Calculated properties

- aqueous [Ti(C6H5O2)(OH)(H2O)4]²⁺, octahedral, singlet, ligand bound by 1 phenolic O, protonated at phenolic O; ligand, in any protonation state: catecholate: ωB97M-V/SMD//B3LYP-D4 with no outer waters intrinsic atomic orbital charge on Ti 1.52 e, intrinsic atomic orbital charge on the catecholate ligand -0.14 e, mean intrinsic atomic orbital charge per water ligand 0.21 e, intrinsic atomic orbital charge on the hydroxide ligand -0.23 e, intrinsic atomic orbital charge on the most positive H 0.456 e